Calculated properties

AlSb (F-43m) (-0.5% uniaxial strain along [111]) was studied in PBE+D3(BJ), where its m_h* (harmonic average over directions) equals 0.180 m₀. When unstrained AlSb (F-43m) is measured, the hole mass is 0.4 m_e (mean value).

Within DFT-r2SCAN, InGaAl2P4 (Pm) is found to have a m_h* (harmonic average over directions) of 0.401 m₀.

NaLiMn₂O₄ (P2/m) was studied in DFT-PBE (remark: doubtful), where its m_h* (harmonic average over directions) equals 2.224 m₀.

Within DFT-r2SCAN, KNiPS4 (P42/mnm) (+3% biaxial strain in the (001) plane) (remark: doubtful) is found to have a m_h* (harmonic average over directions) of 4.494 m₀.

Within DFT-PBE, AlBN₂ (R3m) (-1% biaxial strain parallel to (0001)) (remark: doubtful) is found to have a m_h* (harmonic average over directions) of 0.719 m₀.

Within DFT-PBEsol, ScInN2 (R-3m) is found to have a m_h* (harmonic average over directions) of 0.412 m₀.

Ga₂SeS (P6̄m2) (-3.6% biaxial strain in (0001), no Poisson relaxation) was studied in DFT (LDA), where its m_h* (harmonic average over directions) equals 0.341 m₀, its strain energy equals 29.06 meV/atom and its average in-plane stress (tensile positive) equals -6.027 GPa.

Within rSCAN, a 2D sheet of InS is found to have a m_h* (harmonic average over directions) of 0.540 m₀.

Within DFT-PBE, LiC (Immm) (+1% biaxial strain parallel to (010)) is found to have a m_h* (harmonic average over directions) of 1.844 m₀, a strain energy of 0.610 meV/atom and an average in-plane stress (tensile positive) of 0.896 GPa.

Sn₃GeO₄ (C2/m) (-1.5% [001] uniaxial strain) was studied in rev-vdW-DF2 (remark: doubtful: the gap is so narrow that the bands may be inverted), where its m_h* (harmonic average over directions) equals 1.447 m₀.

Al5PAs4 (R3m) was studied in DFT-PBEsol, where its m_h* (harmonic average over directions) equals 0.273 m₀.

Within DFT-PBEsol, Hf₃ZrO₈ (P4̄m2) (+3% biaxial strain in (110), no Poisson relaxation) (remark: doubtful) is found to have a m_h* (harmonic average over directions) of 1.549 m₀.